Simulation summary

formula, space group, functional, Rh 4d electron count per atom (filled states), occupied Rh 4d band centre relative to E_F [eV], Au 5d electron count per atom (filled states), occupied Au 5d band centre relative to E_F [eV], Sn 5s electron count per atom (filled states), occupied Sn 5s band centre relative to E_F [eV]
Rh-Au-Sn compound RhAuSn₄, "Pbam, orthorhombic", r2SCAN meta-GGA, 8.5, -2.43, 9.6, -5.32, 1.5, -7.23